With rev-vdW-DF2, we obtain for La2PdAl2 (C2/m) a DOS within ~0.2 eV of E_F of 0.801 states/eV per atom.
Calculations on MoWGe₂Si₂ (Amm2) with DFT (r2SCAN) yield a DOS within ~0.4 eV of E_F of 0.146 states/eV per atom.
With PET-OMAD-S (machine-learned potential), we obtain for neutral antisite tellurium on the germanium sublattice (Te_Ge) (6-fold site) in Ge₂STe (R3m) (28-atom cell, from the pure elements) a formation energy of 1.03 eV.
With DFT (r2SCAN), we obtain for neutral antisite phosphorus on the gold sublattice (P_Au) in AuSrP (I4̄m2) (30-atom cell) a DOS within ~0.4 eV of E_F of 0.224 states/eV per atom.
Calculations on Sb substituting for Sn in IrSn (P-3m1) (1 in 18) with DFT (r2SCAN) yield a lattice constant a of 3.992 Å, a c of 5.626 Å, a ⟨d⟩ from the doped site to its 6 NNs of 2.662 Å and a volumetric strain based on volume per atom of -0.016 %.
With GAM, we obtain for a neutral yttrium-on-radium antisite in Ra2YOsO6 (I4/mmm) (supercell of 40 atoms) (remark: not the ground state) a net spin magnetic moment per cell of 11 Bohr magnetons and a maximum atom-resolved spin moment of 1.881 Bohr magnetons.
Calculations on a (110)-oriented film of CuPd₂V (about 8 Å thick, with Au for the outermost Cu) with hybrid DFT (HSE06) yield a DOS within ~0.2 eV of E_F of 0.443 states/eV per atom.
Calculations on the (112̄0) face of ZnPtSrBa (R3m) (4.4 Å film) with DFT (PBEsol) yield a surface energy σ of 0.55 J/m^2.
Calculations on MgSc5Ir4 (P4/mmm) with DFT (PBEsol) yield a DOS within ~0.2 eV of E_F of 0.356 states/eV per atom, a Voigt–Reuss–Hill shear modulus of 59.39 GPa, a VRH Young's modulus of 149.4 GPa, an elastic stiffness c11 of 226.0 GPa, an elastic stiffness c12 of 55.10 GPa and an elastic stiffness c13 of 68.81 GPa.
With hybrid DFT (HSE06), we obtain for Al₂K₂As₂O (P1̄) a calculated energy gap of 2.71 eV.
Calculations on neutral antisite platinum on the molybdenum sublattice (Pt_Mo) (site 1 of 4) in AgPt₂Mo₉ (P2/m) (24-atom cell) with DFT (r2SCAN) yield a mean outward NN displacement Δr around the defect of 0.001 Å and a largest displacement magnitude among host-lattice atoms of 0.056 Å.
Calculations on SnAu₃Pd₄ (I4/mmm) with r2SCAN+D3(BJ) yield a DOS within ~0.2 eV of E_F of 0.356 states/eV per atom.